Computed values

A sheet of Sn3ZnO4 (space group Amm2) (1 layer) was studied in PBE+D3, where its hole conductivity effective mass (directional harmonic mean) equals 4.003 m_0. Within r²SCAN, Tl3SiF7 (space group P4/mbm) (remark: doubtful) is found to have a hole conductivity effective mass (directional harmonic mean) of 1.208 m_0.